triclinic Mg₃MoN₄ in P1̄, (14̄0) face; r2SCAN meta-GGA; surface energy 1.19 J/m2
CaTi2CN2 in P-3m1, (01-12) surface; r2SCAN meta-GGA; surface energy 1.08 J/m2
orthorhombic CaSc₃O₅ in Cmcm, (130) face; r2SCAN meta-GGA; surface energy 1.07 J/m2
monoclinic BeCN₂ in Cc, (011) face; r2SCAN meta-GGA; surface energy 0.70 J/m2
KSbF6 in Fm-3m, (100) surface; r2SCAN meta-GGA; surface energy 0.09 J/m2
orthorhombic La₂HfO₅ in Pnma, (210) face; r2SCAN meta-GGA; surface energy 0.84 J/m2
tetragonal Cu₃Co₂Se₄ in P4̄2m, (100) face; r2SCAN meta-GGA; surface energy 0.62 J/m2
wurtzite HgSe, (213̄0) face; r²SCAN+rVV10; surface energy 0.27 J/m2